Rb₃NbS₄ (rubidium niobium sulfide) (Pnma, #62); r²SCAN+rVV10; electron effective mass along a: 1.7 m_e; electron mass parallel to the c-axis: 2.7 m_e; m_e* along b: 3.6 m_e
Cs₂Mn₃S₄ (cesium manganese sulfide) (C222, #21); r²SCAN+rVV10; electron effective mass along a: 1.6 m_e; electron mass parallel to the c-axis: 1.9 m_e; m_e* along b: 2.0 m_e